Simulation summary

formula	method	remark	result
reaction Ru(cyclo[C(C(CH3)2)CHCHC(CH3)CHCH])* → Ru* + cyclo[C(C(CH3)2)CHCHC(CH3)CHCH]* on Ru(0001)	RPBE//rev-vdW-DF2	the barrier may be too low, as DFT didn't follow the whole path	activation barrier from the adsorbed reactant 0.58 eV
the reaction CH* → C* + H* on Mo(111)	optB88-vdW//rev-vdW-DF2	the same calculation in rev-vdW-DF2 missed its lab check	activation barrier from the adsorbed reactant 0.84 eV
the reaction CH3CH2CHCH* → CH3CHCHCH* + H* on Si-terminated PtSi(011) (axes b < a < c)	RPBE//rev-vdW-DF2	-	activation barrier from the adsorbed reactant 0.89 eV
BHCl<sub>2</sub>* dissociation to BHCl* + Cl* at the (111) surface of rhodium	RPBE//rev-vdW-DF2	further bonds break past the saddle	activation barrier from the adsorbed reactant 0.15 eV; energy of the transition state relative to the gas-phase reactant -0.52 eV